When CrSnSe$_3$ (R$\bar{3}$) is calculated with DFT-r2SCAN, the formation energy is -0.55 eV per atom.